[PET-OMAD-S (machine-learned potential)] Zr8S12Te3Se, two-dimensional (2D) nanosheet: alloy formation energy referenced to the corresponding Zr2S3Se and Zr2S3Te sheets = 0.848 meV atom⁻¹